a-InGaZnO4 (low density, 5.24 g/cc), O atom (bonded to 3 In and 1 Zn; 3.76 Å from the defect) at an O vacancy holding one H (charge -1; as H on metal; the missing O was bonded to 1 In, 1 Ga and 1 Zn; nearest metals Ga at 1.8 Å, Zn at 2.1 Å, In at 2.3 Å, Zn at 2.9 Å and Zn at 3.2 Å) by HSE06 on r²SCAN geometries (remark: such values missed their lab check; a learned potential made the glass; it may ionize in a larger cell; metals trap two of the electrons, and in HSE06 such forms are almost never as stable as charge +1) => NQCC C_Q for ¹⁷O 4.03 MHz